Computed values

Ac1 F6 H2 Rb1 (space group C2/c) was studied in r2SCAN, where its electron effective mass at 15° from the c axis equals 0.51 mₑ and its electron effective mass perpendicular to that direction equals 0.49 mₑ.